Simulation summary

monoclinic PdNiSi2 (P21/m), (001) surface plane, 5.8-Å-thick slab by MACE-MPA-0 (machine-learned potential) → surface energy per unit area 1.49 J m-2
trigonal TiCoNiSi6 (P3m1), Ga_{Si} defect (next to 3 Co, 1 Ni and 6 Si), 16.7% Ga doping by AM05 → D(E) averaged from about 0.4 eV below to about 0.4 eV above EF 0.353 states/eV per atom
rhombohedral InAlS3 (R3c) by PBEsol → me* 0.14 m_0
hexagonal WS2 (P63/mmc), two-dimensional structure, 2-layer slab by LDA → me* 0.59 m_0
α-LiAlO2, neutral Al_{Li} defect, periodic cell with 64 atoms by PBE → mean radial shift ⟨Δr⟩ of the defect's first neighbours (negative if inward) 0.107 Å, largest displacement of a host atom 0.134 Å
AlSb (F-43m), (110) surface, 17.4 Å film by PBE (remark: doubtful: it includes the strain energy of another functional's geometry) → surface energy per unit area 0.58 J m-2
InGaAlP3 (Cm), (010) surface, 8.0 Å film by WC → CBM depth below vacuum 3.96 eV
orthorhombic CoAgSn2 (Pmn21), (010) surface plane, 20.7-Å-thick slab by r2SCAN → D(E) averaged from about 0.2 eV below to about 0.2 eV above EF 0.549 states/eV per atom